DFT results

According to r2SCAN meta-GGA, CdBeSe2 (Pmn21, orthorhombic) has a mean electronic relative permittivity of 6.147 and a long-wavelength refractive index (mean over directions) of 2.479.